When a Ga atom (bonded to 4 O; 3.63 Å from the defect) at interstitial H (charge +1; as a hydroxyl; nearest metals Zn at 2.4 Å, Zn at 2.5 Å, Ga at 2.6 Å, In at 2.8 Å and Zn at 2.8 Å) in a-InGaZnO4 model prepared by cooling at 270 K/ps is calculated with r²SCAN (remark: not checked against measurements; a learned potential made the glass; includes a lasting rearrangement of the glass; without the cell's charged background, about 0.2 eV higher per unit of positive charge; with the core hole its sign may differ), the initial-state Ga 1s binding-energy shift (relative to its element's mean in the defect-free film) is 0.00 eV and the initial-state Ga 1s binding-energy shift (relative to the same atom without the defect) is 0.12 eV.